DFT results

* (H3O)2HfF6 [P-3m1]: r2SCAN+rVV10 energy above the convex hull 55 meV/atom, cohesive energy (E$_{coh}$) 4.36 eV per atom, mass density 2.96 g/cc, ΔH$_{f}$ (incl. SOC) -2.245 eV per atom